Crystal, Symmetry, Functional, Result
Na1 Np1 O8 W2, "I4̄, #82", r2SCAN+U, energy above the convex hull 0.0 meV per atom; volumetric mass density 7.73 g cm⁻³
GaF3, R-3c, r²SCAN, DOS effective mass md* of the conduction band 0.51 m₀; electron effective density of states (Nc) at 300 K 9.2e+18 cm^-3; effective hole mass 8.6 m₀; mdh* 20 m₀; effective DOS Nv (T = 300 K) 2.2e+21 cm^-3; energy spacing of the two uppermost valence bands 0.00 eV
Au2 Cu3 Pd3, "Pmmm, #47", r²SCAN, elastic tensor component C44 61.1 GPa; elastic tensor component C55 78.4 GPa; elastic tensor component C66 66.0 GPa
Se1 Te2 Y6, "C2/m, #12", r2SCAN+rVV10, reflectance (λ = 450 nm) 38 %; reflectance (λ = 550 nm) 46 %; reflectance (λ = 633 nm) 49 %; reflectance (λ = 650 nm) 49 %
NH4Ho(SO4)2·H2O, P21/c, r²SCAN, energy spacing of the two uppermost valence bands 0.00 eV
Cl6 Ga1 Na1 Pa1, "P3̄1c, #163", r2SCAN+rVV10, energy above the convex hull 63 meV per atom; cohesive energy 4.01 eV/atom; volumetric mass density 3.38 g cm⁻³; spin-orbit-corrected formation energy per atom -1.908 eV/atom
C2 P1 S1 Ti4, "P6̄m2, #187", r²SCAN, electron occupation of the 3p subshell per sulfur atom 4.6; centroid of the occupied S 3p PDOS (EF = 0) -5.00 eV
Ni10 Si2 Tb1, "P4/nmm, #129", r²SCAN, Tb 5d PDOS at EF (states/eV/Tb atom) 0.20; Ni 3d PDOS at EF (states/eV/Ni atom) 0.87; Si 3p PDOS at EF (states/eV/Si atom) 0.22